Simulation summary

compound & symmetry & case & functional & remark & result \\
\hline
rhombohedral Ta2Cr2O11 & R-3m & (0001) surface & the study of adsorption in HSE06+D4 (starting from r2SCAN+rVV10's structures) & - & adsorption energy of H by HSE06+D4 -1.14 eV \\
orthorhombic VCoO4 & Cmcm & element: O & r2SCAN+U & - & energy of a vacancy of O in a face 0.39 eV \\
rhombohedral MoW6Ba21O42 & R-3 & - & r2SCANh & - & formation energy -2.88 eV per atom \\
Na15CuMo8O32 & R-3m & (10-11) surface & DFT (r2SCAN) & - & surface energy 0.54 J/m² \\
tetragonal Hf3Ge & P4_2/n & (2 1 1) surface & DFT (r2SCAN) & - & work function 4.16 eV \\
PdPtB & P212121 & (110) surface & DFT (r2SCAN) & - & adsorption energy of whole H2 in r2SCAN -0.59 eV \\
tetragonal Be2Si2C3 & P4_2/nmc & - & DFT (r2SCAN) & - & net magnetic moment 0.00 μB per atom \\
triclinic Tl2GeO3 & P-1 & - & hybrid DFT (HSE06) & - & net magnetic moment 0.00 μB per atom \\
monoclinic Nb4CaSr3Si2O14 & P2_1 & - & SCAN & - & formation energy -3.04 eV per atom \\
triclinic ThYLa22OTe46 & P1 & (0 0 1) surface & DFT (r2SCAN) & on the OTe11 side of (001), with the saddle 0.76 eV below the gas & barrier to splitting gaseous NH3 in r2SCAN 0.00 eV \\
tetragonal Ga2SbP & I-42d & - & DFT (r2SCAN) & - & net magnetic moment 0.00 μB per atom \\
Mg23SnTe18S6 & Amm2 & - & HSEsol & - & calculated band gap 1.25 eV \\
Tm3B5O12 & Pmna & - & hybrid DFT (HSE06) & 4f levels left out & calculated least direct gap 7.25 eV \\
NaSi2N3 & Cmc21 & (110) surface & DFT (r2SCAN) & - & surface energy 1.56 J/m² \\
orthorhombic AsTe5 & Cmmm & (0 1 1) surface & r2SCAN+rVV10 & - & work function 4.67 eV \\
BiHf8Zr7O32 & P1 & - & hybrid DFT (HSE06) & - & calculated band gap 1.50 eV \\
monoclinic ZnSb2F8 & C2/m & - & rev-vdW-DF2 & - & density 4.73 g/cm³; energy above competing phases 19 meV/atom \\
orthorhombic Cd3Pt5 & Pmmm & - & DFT (r2SCAN) & - & net magnetic moment 0.00 μB per atom \\
rhombohedral Si2C3H6 & R-3c & - & DFT (r2SCAN) & - & formation energy -0.12 eV per atom \\
rhombohedral PdSrF6 & R-3 & - & hybrid DFT (HSE06) & - & calculated band gap 4.50 eV \\
hexagonal CoY & P6_3/mmc & - & DFT (r2SCAN) & - & density 5.36 g/cm³; energy above competing phases -19 meV/atom; cohesive energy 4.54 eV/atom; states at Fermi level 0.54 per eV per atom \\
monoclinic AlY2N3 & C2/c & neutral point defect V_N & DFT (r2SCAN) & - & change of the net moment by a vacancy 0.00 μB \\
InCrNbO7 & P3 & - & r2SCAN+rVV10 & - & bulk modulus 57 GPa \\
rhombohedral CuPmO2 & R-3m & - & DFT (r2SCAN) & - & volume 16.8 Å³ per atom \\